Calculated properties

With transition-state theory on ωB97M-V//r²SCAN+rVV10, we obtain for the ligand transfer O* + BBr3 → O-BBr2* + Br*, which hands Br to a top Si atom (originally bonded to 4 O) on amorphous SiO2 with 1.4 free OH per nm² (1.45 nm² cell) (remark: not checked against measurements; one patch of a glass that a learned potential made; the site is in a strained three-membered ring; the surface is metastable, as it has a lower form) a log10 of the pseudo-first-order rate constant in s⁻¹ per free site, from the gas at 1 Torr and 150 °C of 3.4, a log10 of the pseudo-first-order rate constant in s⁻¹ per free site, from the gas at 1 Torr and 250 °C of 3.0, a log10 of the pseudo-first-order rate constant in s⁻¹ per free site, from the gas at 1 Torr and 350 °C of 2.7, a base-10 logarithm of the forward rate constant in s⁻¹ at 150 °C, with the adsorbed state as the initial state of 8.3, a base-10 logarithm of the forward rate constant in s⁻¹ at 250 °C, with the adsorbed state as the initial state of 9.1 and a base-10 logarithm of the forward rate constant in s⁻¹ at 350 °C, with the adsorbed state as the initial state of 9.6.